Calculated properties

Within PBEsol on r²SCAN geometries, Mg on W's site in amorphous W39Si23N38 (mean over sites) (remark: not checked against measurements; a learned potential made the glass; sites were chosen for an easy hop of the host's atom) is found to have a vacancy binding energy, E_b, with a neighbouring W vacancy (positive if attractive) of 0.05 eV.

Zn on W's site in amorphous Ni55W45 (mean over sites) was studied in RPBE on r²SCAN geometries (remark: not checked against measurements; a learned potential made the glass; only 1 site gave a value; sites were chosen for an easy hop of the host's atom), where its vacancy binding energy, E_b, with a neighbouring W vacancy (positive if attractive) equals 0.05 eV and its E_m into a neighbouring V_W equals 0.07 eV.